CdN₂Pb (I4̄2d) by WC => single-crystal elastic constant C44 56.45 GPa, Poisson's ratio (Voigt–Reuss–Hill average) 0.352, longitudinal acoustic velocity (polycrystalline average) 4.271 km/s, polycrystalline shear wave velocity 2.041 km/s, Debye temperature from elastic constants 264.5 K
Br₅Rb₄Tl (I4) by DFT-r2SCAN => single-crystal elastic constant C44 3.65 GPa, highest phonon frequency at q = 0 for the cell used in the calculation 96.31 cm⁻¹, Poisson's ratio (Voigt–Reuss–Hill average) 0.300, longitudinal acoustic velocity (polycrystalline average) 2.507 km/s, polycrystalline shear wave velocity 1.341 km/s, Debye temperature from elastic constants 129.8 K
Ba₂AlNbO₆ (barium aluminum niobate) (Fm3̄m) by optPBE-vdW => calculated bandgap 3.0 eV
Li3CeBi2 (P-3m1), -0.75% biaxial strain in the (10-10) plane by HISS => highest spin magnetic moment among all atomic sites 1.007 μ_B, E_strained − E_unstrained 0.783 meV/atom, half-trace of the in-plane stress tensor (compression negative) -0.691 GPa
Al6PAs5 (P-4m2) by evGW0@r2SCAN => calculated Eg (direct) 2.076 eV
CaSnSe2 (P4/mmm) by RPA@r2SCAN (remark: doubtful: it includes the strain energy of another functional's geometry) => ΔE_mix vs. Fm3̄m SnSe and Fm3̄m CaSe 6.357 meV/atom
FeNiTi₄ (P4/mmm) by HSE12 => calculated bandgap 0.0 eV
AlGaS₂Se (Cm) by HSE12 => polycrystalline shear wave velocity 2.562 km/s, Debye temperature from elastic constants 295.6 K
Ti3SiN2 (P63/mmc) by MS-PBEl => DOS near EF (about ±0.4 eV) 0.375 states/eV per atom
ordered Si₀.₅Ge₀.₅ (P3̄m1) by DFT-PBEsol => cell volume per atom 21 A^3/atom
NbNiO₆V (P1) by SevenNet-l3i5 (machine-learned potential) (remark: doubtful) => cell volume per atom 12 A^3/atom
ordered Mg₁.₅Hg₀.₅MnTe₃ (P3m1) by DFT-r2SCAN (remark: not the ground state; without LO-TO splitting) => highest Γ-point phonon frequency 277 cm⁻¹
ordered Na₁.₅Rb₀.₅AgBi (Pm) by DFT-PBEsol => Debye temperature from elastic constants 139.5 K
ordered Sr₀.₅Ca₀.₅Ag (Amm2) by DFT-PBEsol => ρ(300 K) 12 micro-ohm cm
AgBS2 (C2/c), -2% biaxial strain in the (001) plane by rVV10 (remark: without LO-TO splitting) => highest Γ-point phonon frequency 778 cm⁻¹
ordered Ba₂SeBr₀.₅Cl₁.₅ (Cm) by PBEsol+D3(BJ) (remark: doubtful: it includes the strain energy of another functional's geometry) => ΔEf -2.4 eV per atom
S₆Se₂Sn₃Ti (R3̄m) by PET-MAD-S 1.6 (machine-learned potential) => cell volume per atom 24 A^3/atom
GeW (P2₁3) by DFT-HSE06 => cell volume per atom 15 A^3/atom
MgLu2O4 (Imma) by DFT-PBEsol => me* 0.36 m0
K₃S₂Se₂Ta (Fmm2), same cell size and shape as Rb₃TaS₂Se₂ by DFT-r2SCAN => lowest Γ-point phonon frequency excluding acoustic modes (imaginary reported as negative) 42.42 cm⁻¹, mean clamped-ion dielectric constant 3.424, zero-frequency electronic refractive index (directional average) 1.850
Cs2RbNbSe3Te (Cm) by vdW-DF3-opt2 => cell volume per atom 39 A^3/atom
FeSi₄ (Fmmm) by DFT-r2SCAN => calculated bandgap 0.0 eV
Mo₂TaZr (Fm3̄m), same cell size and shape as ZrTaNb₂ by DFT-r2SCAN => DOS near EF (about ±0.2 eV) 1.315 states/eV per atom, mean carrier speed at the Fermi energy 4.675 10⁵ m/s, direction-averaged Drude plasma frequency 7.317 eV, product of resistivity and electron mean free path, averaged over directions 5.528 10⁻¹⁶ Ω m²
Li4IClBr2 (I-4) by DFT-r2SCAN => crystal density 2.838 g/cm³, average nearest-neighbor distance 2.480 Å, a 5.919 Å, c 11.69 Å, average distance d_avg from Cl to the 4 nearest atoms 2.403 Å, average distance d_avg from I to the 4 nearest atoms 2.736 Å